Simulation summary

Q: What does r2SCAN+rVV10 give for an m-Hf$_{0.5}$Zr$_{0.5}$O$_2$ (-111) slab in vacuum (P21/c, 6 cation layers) (Hf and Zr in alternate planes, bare, doped with 2 Sc for Hf and 1 O vacancy per 44 Å² cell, dopants in the middle layers) (remark: not checked against measurements)?
A: The effective coordination number averaged over Sc sites is 5.85, the average Sc bond length is 2.111 Å, the mean Sc Bader charge is 2.09 e, the minimum Sc–Sc separation is 4.30 Å, the d$_{min}$(Sc–V_O) is 2.25 Å and the avg. bond-vector change (far from dopants) is 0.05 Å.